Calculated properties

When the (101) surface of BaLaCuS3 in Pnma (ending in Cu over S and S) is calculated with r2SCAN, the theoretical surface gap is 1.06 eV.

When the (10-1) surface of SbAs3Se6 in P21/m (ending in Se over Sb, Se and AsSe, from the bulk band edges) is calculated with HSE06, the electron affinity is 4.21 eV.

We ran r2SCAN on the (10-11) face of SnCr8Cu3S16 in R3m (outermost layer 2 S (out of 3 S), subsurface S and Cu and, on the other side, outermost layer S (out of 3 S), subsurface Cr and 2 S) and found that its average surface energy is 0.80 J m-2 and its average isotropic surface stress (positive = tensile) is 0.3 N/m.

We ran r2SCAN+rVV10 with HSE06 band edges on a Se monovacancy in In4CdP4Se in R3m (defect formation energy minimized over growth conditions) and found that its E_form (EF at midgap) is 1.29 eV.

When Al(SH)S in Cmc21 is calculated with r2SCAN+rVV10, the layer exfoliation energy is 13.0 meV Å⁻², the E_exfol/atom is 27 meV/atom, the exfoliation energy relative to a lower-energy bulk stacking is 18.7 meV Å⁻², the monolayer IP is 5.64 eV and the χ (monolayer) is 3.25 eV.

We ran HSE06 on Y incorporated on the Ge sublattice in hexagonal germania (remark: Y_Ge can rearrange into a lower defect; shallow levels aren't counted) and found that its lowest stable q is -1 e.

When an O monovacancy in scandium selenite (Sc2(SeO3)3) in P63/m (most favourable growth environment for this defect, position 12i, (x, y, z) = (0.17, 0.75, 0.58)) is calculated with r2SCAN with HSE06 band edges (remark: further charges may be stable), the formation energy at the VBM for charge state +2 is -2.37 eV, the formation energy at the VBM for charge state +1 is -0.76 eV and the formation energy at the VBM for charge state 0 is 1.58 eV.

We ran PBE0 on Mg incorporated on the Al sublattice complexed with Ga incorporated on the Al sublattice in wurtzite aluminum nitride and found that its complex binding energy for Ga_Al× + Mg_Al× ⇌ (Ga_Al–Mg_Al)× (energy released on pairing) is 0.02 eV and its complex binding energy for Ga_Al× + Mg_Al′ ⇌ (Ga_Al–Mg_Al)′ (energy released on pairing) is -0.02 eV.